Crystal & Space group & Case & Functional & Remark & Result \\
\hline
4H-germanium & P6$_3$/mmc & +3% [0001]/[11$\bar{2}$0] shear strain & MACE-MPA-0 (machine-learned potential) & - & min. optical phonon freq. at Γ (imag. as negative) 57.17 cm-1 \\
NiO2F & C2221 & - & r²SCAN & - & min. optical phonon freq. at Γ (imag. as negative) 147.3 cm-1 \\
hexagonal Ba$_2$TlPCl$_2$ & P$\bar{6}$m2 & uniaxially strained by -0.75% along [1$\bar{1}$00] & rev-vdW-DF2 & - & min. optical phonon freq. at Γ (imag. as negative) 24.24 cm-1 \\
AlB2-type HfB2 & P6/mmm & +2% uniaxial strain along [0001] & GGA-PBEsol & - & min. optical phonon freq. at Γ (imag. as negative) 437.2 cm-1 \\
trigonal PbHgSnS$_3$ & P3m1 & - & PET-OMAD-S (machine-learned potential) & - & min. optical phonon freq. at Γ (imag. as negative) 48.40 cm-1 \\
orthorhombic TiWAs$_2$ & Pmc2$_1$ & - & PET-OMat-S (machine-learned potential) & - & min. optical phonon freq. at Γ (imag. as negative) 104.1 cm-1 \\
Cd2AsN3 & Cmc21 & - & MACE-MPA-0 (machine-learned potential) & - & min. optical phonon freq. at Γ (imag. as negative) 75.14 cm-1 \\
hexagonal V$_3$GeN$_2$ & P6$_3$/mmc & - & MACE-MPA-0 (machine-learned potential) & - & min. optical phonon freq. at Γ (imag. as negative) 47.34 cm-1 \\
orthorhombic Sr$_4$Sn$_3$Si & Pmm2 & - & PET-MAD-S 1.6 (machine-learned potential) & - & min. optical phonon freq. at Γ (imag. as negative) 39.93 cm-1 \\
NiPdTi2 & Pm & - & MACE-MPA-0 (machine-learned potential) & doubtful & min. optical phonon freq. at Γ (imag. as negative) 88.07 cm-1 \\
trigonal SrGaSiH & P3m1 & biaxially strained by +1.2% in the (10$\bar{1}$0) plane & HSE & - & min. optical phonon freq. at Γ (imag. as negative) 120.7 cm-1 \\
monoclinic C$_8$H$_6$S$_2$ & P2$_1$/c & +3.6% [001]/[010] shear strain & rVV10 & - & min. optical phonon freq. at Γ (imag. as negative) 34.85 cm-1 \\
V2AuAl & I4/mmm & - & PET-MAD-S 1.6 (machine-learned potential) & - & min. optical phonon freq. at Γ (imag. as negative) 156.8 cm-1 \\
tetragonal CaMgTl$_2$Al & I$\bar{4}$m2 & - & MACE-MPA-0 (machine-learned potential) & - & min. optical phonon freq. at Γ (imag. as negative) 30.88 cm-1 \\
tetragonal LaLiIn$_5$ & P4/mmm & - & SevenNet-0 (machine-learned potential) & - & min. optical phonon freq. at Γ (imag. as negative) 49.55 cm-1 \\
monoclinic Ta$_3$W$_6$Mo$_2$ & C2/m & - & PET-OMat-S (machine-learned potential) & - & min. optical phonon freq. at Γ (imag. as negative) 57.87 cm-1 \\
tetragonal RhCo$_2$Ru$_2$Al$_5$ & P4/mmm & - & GGA-PBEsol & - & min. optical phonon freq. at Γ (imag. as negative) 85.61 cm-1 \\
tetragonal Ti$_4$ZrC$_4$ & I4/m & - & PET-MAD-S 1.6 (machine-learned potential) & - & min. optical phonon freq. at Γ (imag. as negative) 148.8 cm-1 \\
rhombohedral RuNiF$_6$ & R$\bar{3}$ & - & MACE-MPA-0 (machine-learned potential) & - & min. optical phonon freq. at Γ (imag. as negative) 113.2 cm-1 \\
monoclinic Si$_2$CO$_6$ & C2 & biaxially strained by +1% in the (001) plane & GGA-PBEsol & - & min. optical phonon freq. at Γ (imag. as negative) 126.0 cm-1; direction-averaged optical dielectric constant 2.774; static refractive index n(0) averaged over directions 1.666 \\
Mg5Zr4 & I4/mmm & - & MACE-MPA-0 (machine-learned potential) & - & min. optical phonon freq. at Γ (imag. as negative) 84.92 cm-1 \\
delafossite silver indium oxide & R$\bar{3}$m & - & GGA-PBEsol & - & min. optical phonon freq. at Γ (imag. as negative) 84.17 cm-1 \\
tetragonal Ir$_8$Cu & I4/mmm & - & PET-OMat-S (machine-learned potential) & - & min. optical phonon freq. at Γ (imag. as negative) 101.1 cm-1 \\
monoclinic ZrTa$_2$W$_8$ & C2/m & - & EAM (force field) & - & min. optical phonon freq. at Γ (imag. as negative) 92.79 cm-1 \\